DFT results

r2SCAN gives monoclinic Ti8Na2Cs3O18 in C2/m, #12 (remark: the magnetic order is undecided) an unsigned degree of spin polarisation at E_F of 79 % and an energetic preference for ferromagnetism over the lowest-lying alternative ordering of -3 meV per magnetic atom.